At the r2SCAN level, Ni at the Σ9 (221)[1-10] symmetric tilt grain boundary in fcc Rh (substituting for Rh, 1.15 solute atoms per nm²) (remark: the functionals differ on the solute's moment) shows a magnetic moment of the Ni solute of 0.74 μB.